Calculated properties

Formula	Symmetry	System	Functional	Remark	Surface energy [J/m²]
Ga₃Ir(NO₂)₄(NO₃)₁₆	P1	(100)-oriented surface	r2SCAN	perhaps lowered by a distortion	0.08